First-principles data

We ran HSE06 on substitutional Ga on the Al site paired with substitutional Ti on the Al site (GaAl–TiAl) in α-aluminum oxide (R-3c) and found that its total magnetic moment in charge state +1 is 0 Bohr magnetons, its total magnetic moment in charge state 0 is 1 Bohr magnetons, its total magnetic moment in charge state -1 is 2 Bohr magnetons and its total magnetic moment in charge state -3 is 2 Bohr magnetons.